Calculated properties

LDA gives the (100) face of MoTi<sub>3</sub>N<sub>2</sub> (space group Imm2) (6.2 Å thin film) an electronic density of states near the Fermi level (within about 0.2 eV) of 0.808 states/eV per atom.
GGA-PBE predicts that the (100) face of CdZn<sub>2</sub>O<sub>3</sub> (space group Cmc2<sub>1</sub>) (5.1 Å thin film) has an electron affinity χ of 4.88 eV.
GGA-PBE gives the (111) surface of CuRu3 (space group Pm-3m) (8.6 Å film) a magnetic moment per atom of 0.34 μB/atom.
GGA-PBEsol gives Zr<sub>2</sub>HfN<sub>3</sub> (space group P-3m1) an a-axis lattice constant of 3.204 angstrom, a unit-cell parameter c of 7.863 angstrom, a ρ<sub>calc</sub> of 9.573 g cm⁻³, an avg. NN distance r<sub>NN</sub> of 2.251 angstrom and a shortest interatomic contact of 2.237 angstrom.
HSE06@PBE predicts that an atomically thin sheet of Sb<sub>2</sub>S<sub>3</sub> (space group C2/m) (thickness 1 layer) has a computed minimum vertical band gap of 1.985 eV. Experiment gives bulk Sb2S3 (Pnma) a smallest direct gap of 1.72 eV (single crystal, optical absorption).
PET-MAD-S 1.6 (machine-learned potential) gives the (110) face of ordered Ga<sub>0.5</sub>Al<sub>0.5</sub>As (space group Pmn2<sub>1</sub>) (7.2 Å thin film) a surface energy γ of 1.26 J m-2.
GGA-PBE predicts that Si-site B (site 1 of 2) in ordered Si<sub>0.75</sub>Ge<sub>0.25</sub>O<sub>2</sub> (space group C2) (1 in every 12 substituted) has a total spin moment m<sub>s</sub> of the cell of 1 μ_B and a largest on-site spin moment of 0.307 μ_B.
HSE gives a neutral Ta-on-Pb antisite defect in TaScPb<sub>2</sub>O<sub>6</sub> (space group Amm2) (30 atoms/cell) a computed largest energy gap near the Fermi level of 1.597 eV, a computed energy gap between occupied and unoccupied states of 0.472 eV, a total spin moment m<sub>s</sub> of the cell of 0.998 μ_B and a largest on-site spin moment of 0.245 μ_B.
LDA predicts that Sb substituting for Ge in GeSi5N8 (space group R-3m) (1 in 4) (remark: doubtful) has a total spin moment m<sub>s</sub> of the cell of 0.269 μ_B and a largest on-site spin moment of 0.017 μ_B.
GGA-PBE gives the (11-20) face of ordered Na<sub>0.5</sub>K<sub>0.5</sub>Cl (space group R-3m) (8.5 Å thin film) an electron affinity χ of 1.70 eV.
LDA gives the (110) face of ordered PtCd<sub>0.5</sub>Zn<sub>0.5</sub> (space group P4/mmm) (4.1 Å thin film) an electronic density of states near the Fermi level (within about 0.2 eV) of 0.340 states/eV per atom.
PBE+D4 gives the (11-20) surface of CuPt-ordered InGaSb2 (space group R3m) (6.7 Å film) a VBM depth below vacuum of 4.51 eV.
SevenNet-0 (machine-learned potential) predicts that the (10-10) face of wurtzite AlN (space group P6<sub>3</sub>mc) (5.4 Å thin film) has a surface energy γ of 1.92 J m-2.
RPBE gives a neutral vacant Bi site in InGaAsBi (space group Pmm2) (in-plane biaxial strain of +2.4%, (100)-oriented ({100} in the tetragonal setting), supercell size 32 atoms, elemental reference states) (remark: doubtful: it includes the strain energy of another functional's geometry) a ΔE<sub>f</sub> of 0.93 eV.
r²SCAN predicts that N-site O (site 4 of 8) in ordered Sn<sub>0.5</sub>Si<sub>2.5</sub>N<sub>4</sub> (space group Pm) (4.17% O doping) has a total spin moment m<sub>s</sub> of the cell of 1 μ_B and a largest on-site spin moment of 0.258 μ_B.
SCAN predicts that the (100) surface of Al5P4As (space group Imm2) (7.8 Å film) has an electron affinity χ of 4.22 eV.
GGA-PBEsol gives Ba<sub>6</sub>N<sub>2</sub>BiSb (space group P-6m2) (remark: doubtful: it includes the strain energy of another functional's geometry) a ΔH<sub>mix</sub> relative to Ba<sub>3</sub>NSb (P63/mmc) and Ba<sub>3</sub>NBi (P63/mmc) of 0.798 meV atom⁻¹.
HSE gives ordered Sc<sub>0.5</sub>In<sub>0.25</sub>Ga<sub>0.25</sub>N (space group P2<sub>1</sub>/m) a computed minimum vertical band gap of 2.610 eV.
r²SCAN predicts that SnGe<sub>2</sub>CSi<sub>8</sub> (space group C2) has a ρ<sub>calc</sub> of 3.551 g cm⁻³, an avg. NN distance r<sub>NN</sub> of 2.223 angstrom, an a-axis lattice constant of 5.372 angstrom, a b of 16.14 angstrom, a unit-cell parameter c of 5.400 angstrom and a lattice angle β of the conventional cell of 90.02 degrees.
GGA-PBE predicts that the (001) face of IrNa<sub>4</sub>O<sub>4</sub> (space group I4/m) (9.5 Å thin film) (remark: doubtful) has a magnetic moment per atom of 0.03 μB/atom.
PBEsol+SOC gives Mo<sub>3</sub>TiN<sub>4</sub> (space group P-3m1) (ε<sub>biaxial</sub> = +2%, strain plane (0001)) an electronic density of states near the Fermi level (within about 0.4 eV) of 0.409 states/eV per atom.
PBE+D3(BJ) predicts that a sheet of Sb4S3Te3 (space group Cm) (1 layer) has a computed energy band gap of 0.68 eV.
GGA-PBE predicts that the (110) face of Pb<sub>3</sub>CdRh<sub>2</sub> (space group Fmm2) (7.5 Å thin film) has an avg. NN distance r<sub>NN</sub> of 2.775 angstrom, a film thickness measured between the outermost atomic centers of 6.804 angstrom and a shortest interatomic contact of 2.701 angstrom.
GGA-PBEsol gives Ga-site Zn in AlGa<sub>2</sub>NAs<sub>2</sub> (space group I-4m2) (1 in every 10 substituted) a unit-cell parameter c of 16.05 angstrom, a ⟨d<sub>NN</sub>⟩ (dopant site, 2-fold coordination) of 2.175 angstrom and a volume change per atom of -0.375 %.